Computed values

| formula | system | functional | remark | E_B(Si 2p3/2) (adsorbate-free surface E_vac = 0, calibrated to one experimental line) [eV] | binding energy offset of the silicon 2p3/2 photoemission peak from the substrate's own peak [eV] |
|---|---|---|---|---|---|
| pristine (0001) facet of β-phase Si₃N₄ | surface Si atom (bonded to 3 N, and to C of the adsorbate; 0.3 Å below the adsorbate-free surface's top heavy atom) beside reacted Mo(CO)6 (split into C5MoO5 (on N and Si) and CO (on N and Si)), coverage 0.67 per nm² | PBEsol ΔSCF on r2SCAN+rVV10 geometries | its lab check passed, but had no case like this; the surface is metastable, as it has a lower form; other products may be lower | 107.04 | 0.31 |